Computed values

When the RbPb2AsBr2 (11-20) surface (P-6m2, no. 187) (t_film = 8.6 Å) is calculated with r2SCAN, the ionisation energy is 4.2 eV.
We ran PBEsol on a tin-on-titanium substitution (Sn$_\text{Ti}$) (site 2 of 2) in ordered Hf$_{0.5}$Ti$_{1.5}$N (Amm2) (8.33% Sn doping) and found that its average DOS within approximately ±0.4 eV of the Fermi level is 0.520 states/eV per atom.
We ran revPBE on the (100) In$_{6}$Sn surface (C2/m) (11.2 Å thick film) and found that its average DOS within approximately ±0.2 eV of the Fermi level is 0.573 states/eV per atom.
We ran PBEsol on SnWO$_{5}$ (Pmc2$_{1}$) and found that its formation energy is -1.7 eV per atom.
We ran PET-OMAD-S (machine-learned potential) on rock-salt GaAs (Fm-3m) and found that its polycrystalline shear modulus in the Voigt-Reuss-Hill approximation is 24.22 GPa, its Hill Young's modulus E$_{H}$ is 65.69 GPa, its elastic stiffness coefficient c$_{11}$ is 166.8 GPa, its elastic stiffness coefficient c$_{12}$ is 30.67 GPa and its elastic stiffness coefficient c$_{44}$ is 10.02 GPa. As measured, GaAs (F-43m) has a shear modulus of 48.7 GPa and a Young's modulus of 118 GPa.
When the (010) BaSeS surface (Cc) (4.9 Å thick film) is calculated with PBE, the average nearest-neighbor distance ⟨d$_{NN}$⟩ is 2.515 angstrom, the separation of the film's two opposite outermost atomic planes is 3.672 angstrom and the shortest nearest-neighbor distance is 2.260 angstrom.
We ran PBEsol on ordered TiNiSi$_{0.5}$Ge$_{0.5}$ (Pmn2$_{1}$) and found that its calculated band-gap energy is 0.0 eV.
We ran PET-OMAD-S (machine-learned potential) on a phosphorus-on-selenium substitution (P$_\text{Se}$) in ordered CdSe$_{0.5}$Te$_{0.5}$ (R3m) (1 out of 7) and found that its substitution energy E$_{sub}$ is 1.5 eV.
When LaLuAl$_{2}$O$_{6}$ (I$\bar{4}$2m) is calculated with PBE, the formation energy is -3.2 eV per atom.
When the (100) Ga$_{3}$As$_{2}$Sb surface (I$\bar{4}$m2) (6.2 Å thick film) is calculated with HSE06, the CBM depth below vacuum is 4.6 eV.
We ran SevenNet-0 (machine-learned potential) on the (111) L12 Fe$_{3}$Pt surface (4.3 Å thick film) and found that its surface energy γ is 1.5 J/m2.
We ran PBEsol on the (001) tetragonal γ-LiAlO$_{2}$ surface (6.3 Å thick film) and found that its ionisation energy is 6.4 eV.
We ran PBEsol on the (11$\bar{2}$0) Al$_{2}$BAs$_{3}$ surface (P3m1) (3.8 Å thick film) and found that its surface energy γ is 0.5 J/m2.
When a titanium-on-niobium substitution (Ti$_\text{Nb}$) in TaNb$_{2}$C$_{3}$ (P$\bar{3}$m1) (1 out of 8) is calculated with optB88-vdW (remark: doubtful: it includes the strain energy of another functional's geometry), the substitution energy E$_{sub}$ is -0.9 eV.
When Sc$_{2}$CS (P3m1) is calculated with WC, the calculated band-gap energy is 1.2 eV.
We ran LDA on Pd2PtCo3O6 (C2/m) and found that its formation energy is -1.2 eV per atom.
We ran r2SCAN on HfSi3O8 (Immm) (remark: doubtful: the cell and its end members may not have kept one structure) and found that its formation energy referenced to the P42/mnm phases of HfO$_{2}$ and SiO$_{2}$ is 180.0 meV per atom.
When a neutral Ti vacancy in Be12Ti (I4/mmm) (52-atom cell) is calculated with r2SCAN, the average outward movement of the atoms coordinating the defect site is 0.009 angstrom and the max. displacement of host atoms is 0.048 angstrom.
When the (001) TaNSe surface (P2$_{1}$/c) (8.4 Å thick film) is calculated with PBEsol, the average nearest-neighbor distance ⟨d$_{NN}$⟩ is 2.143 angstrom, the separation of the film's two opposite outermost atomic planes is 9.540 angstrom and the shortest nearest-neighbor distance is 1.868 angstrom.
We ran r2SCAN on the neutral silicon vacancy (V$_\text{Si}$) (site 1 of 4) in ordered PtGe$_{0.375}$Si$_{0.625}$ (Pm) (32 atoms/cell) and found that its average DOS within approximately ±0.4 eV of the Fermi level is 0.231 states/eV per atom.
When a tin-on-gallium substitution (Sn$_\text{Ga}$) in ordered IrIn$_{1.25}$Ga$_{0.75}$ (P$\bar{4}$3m) (1 out of 6) is calculated with r2SCAN, the a-axis length is 6.218 angstrom, the mean dopant–neighbour distance over the 4 closest atoms is 2.704 angstrom and the change in average atomic volume is 1.349 %.
When the (10$\bar{1}$0) 2H-SiC surface (H-terminated 16.1 Å slab) is calculated with PBE, the CBM depth below vacuum is 2.4 eV.
We ran PET-OMat-S (machine-learned potential) on CoAl2 (P-3m1) and found that its elastic stiffness coefficient c$_{44}$ is 41.86 GPa.
When Fe$_{2}$TeSO$_{8}$F$_{2}$ (C2) is calculated with PBEsol, the a-axis length is 7.609 angstrom, the lattice constant b is 7.267 angstrom and the unit-cell parameter c is 7.489 angstrom.
We ran PBE on PtCuAl$_{4}$ (I422) and found that its a-axis length is 6.135 angstrom and its unit-cell parameter c is 4.995 angstrom.
When ordered Sn$_{0.25}$Ge$_{0.75}$ (R3m) is calculated with PET-OMAD-S (machine-learned potential), the volume is 26 Å³/atom.
We ran revPBE on the (10$\bar{1}$0) wurtzite GaP surface (13.5 Å thick film) and found that its ionisation energy is 5.1 eV. Measurements on GaP (F-43m) find an ionisation energy of 6.05 eV.
We ran r2SCAN on the (001) ordered Si$_{0.5}$Sn$_{0.5}$ surface (Pmma) (H-terminated 12.2 Å slab) and found that its ionisation energy is 4.6 eV.
We ran PBEsol on the (11$\bar{2}$0) ordered Hf$_{0.5}$Zr$_{0.5}$N surface (P$\bar{6}$m2) (4.7 Å thick film) and found that its surface energy γ is 2.8 J/m2.
We ran HSEsol on the (100) surface of MgCdZn3Se5 (Imm2) (4.1 Å film) and found that its CBM depth below vacuum is 3.3 eV.
When WSTe (Pm) is calculated with PET-MAD-S 1.6 (machine-learned potential) (remark: doubtful: it includes the strain energy of another functional's geometry), the formation energy is -0.4 eV per atom.
We ran MEAM (force field) on Fe$_{3}$Ni$_{2}$ (Immm) (remark: doubtful: it relaxed to a cell whose proportions differ from the given one's by over 8%) and found that its B$_{0}$ is 173 GPa. Measurements on Fe0.60Ni0.40 (alloy, Fm-3m) find a bulk modulus of 129 GPa (paramagnetic-state modulus).